* ScZr (C2/m, No. 12): r2SCAN resistivity times mean free path along worst axis 19.9 ×10⁻¹⁶ Ω m²